DFT results

InGaO$_{3}$ in #62 was studied in PBEsol, where its density equals 7.311 g/cm3, its average nearest-neighbor distance ⟨d$_{NN}$⟩ equals 2.016 Å, its a-axis lattice constant equals 5.348 Å, its b lattice parameter equals 7.674 Å, its c lattice constant equals 5.147 Å and its ⟨d⟩ from the Ga site to its 6 NNs equals 1.996 Å. Within PBE, ZnCr2O2Se2 in Cm (spins ferromagnetic) is found to have a maximum local spin moment of 3.287 μB.